DFT (LDA) gives InGaSSe (space group R3m, no. 160) (remark: without LO-TO splitting) a highest zone-center phonon of 297 cm⁻¹.
MACE-MPA-0 (machine-learned potential) predicts that ordered Ga$_{0.5}$Al$_{0.5}$Sb (space group Cm, no. 8) (remark: without LO-TO splitting) has a highest zone-center phonon of 201 cm⁻¹.
MACE-MPA-0 (machine-learned potential) gives ordered W$_{0.5}$Mo$_{0.5}$Si$_{2}$ (space group Cmmm, no. 65) (remark: without LO-TO splitting) a highest zone-center phonon of 394 cm⁻¹.
EAM (force field) gives Pt$_{3}$Au$_{2}$Ag (space group Amm2, no. 38) (remark: without LO-TO splitting) a highest zone-center phonon of 175 cm⁻¹.